Computed values

[r2SCAN meta-GGA] hexagonal close-packed Ru, (10-11) surface plane, 6.1-Å-thick slab: surface energy = 3.2 J m-2
[PET-OMAD-S (machine-learned potential)] Y6Rh4Zn3Au3 (space group Amm2): volume per atom = 20 Å³ per atom
[PET-MAD-S 1.6 (machine-learned potential)] AuCuTeSe3 (space group P2_1/m), bismuth incorporated on the tellurium sublattice (Bi_Te), 1 out of 8: substitutional energy = 0.8 eV
[r2SCAN meta-GGA] Nb3Pd (space group Cmmm): volume per atom = 17 Å³ per atom
[EV93] MgTeMoO6 (space group P2_12_12) (remark: doubtful): electron band mass = 1.75 m0
[r2SCAN meta-GGA] SrAu5Zn, thin (100)-oriented layer, thickness ≈ 11 Å, Pd substituted for the outermost Au: electron work function = 4.1 eV
[GAM] KLiO (space group Cmce), (010) surface plane, 9.5-Å-thick slab (remark: doubtful: it includes the strain energy of another functional's geometry): surface energy = 0.8 J m-2
[r2SCAN meta-GGA] SrAg2Te2 (space group P-3m1), (11-20) surface plane, 11.6-Å-thick slab: surface energy = 0.4 J m-2
[HSEsol] NiPtBi2O8 (space group P2/m), antimony incorporated on the bismuth sublattice (Sb_Bi), 1 out of 4: total magnetization of the cell = 4 μ_B, largest atomic spin magnetic moment = 1.720 μ_B
[HSE06 hybrid DFT] orthorhombic PtSi (space group Pnma), Pb substituting for Si, 25% Pb: near-Fermi-level density of states (DOS, window half-width ≈ 0.4 eV) = 0.238 states/eV per atom
[HSE06 hybrid DFT] WMoS2Se2 (space group Pmn2_1), chromium incorporated on the tungsten sublattice (Cr_W), 1 out of 4 (remark: doubtful: it includes the strain energy of another functional's geometry): substitutional energy = 1.8 eV
[r2SCAN meta-GGA] Ca8Sb5P (space group I-4): near-Fermi-level density of states (DOS, window half-width ≈ 0.4 eV) = 0.552 states/eV per atom